First-principles data

compound & symmetry & case & method & remark & result \\
\hline
MnCuNaSe$_{2}$ & Cm & As on the Se site ($\mathrm{As_{Se}}$) (next to 1 Cu and 3 Mn), 1 of 12 replaced & r²SCAN & doubtful: the moment doesn't fit the electron count, so bands are partly filled on this k-mesh & total spin moment per cell 0.558 μB; highest spin magnetic moment among all atomic sites 4.270 μB \\
WTiCN & P3 & neutral missing W atom ($\mathrm{v_{W}}$) (next to 3 C and 3 N), supercell of 36 atoms & r²SCAN & doubtful: the cells may differ in a second way, such as a distortion that only some of them made, so their differences needn't come from the stated change & mean outward displacement of first-shell atoms from the defect site 0.191 Å; maximum atomic displacement in the host lattice 0.313 Å \\
Zr$_{2}$SSe$_{3}$ & Pmn2$_{1}$ & 2D form, thickness 1 layer & mBEEF & - & E$_{vac}$ − E$_{CBM}$ 5.31 eV \\
SnCaO$_{3}$ & - & (110)-oriented film, ≈12-Å-thick layer, indices in the ordered crystal's lattice basis & HISS & - & calculated E$_{g}$^dir 3.897 eV \\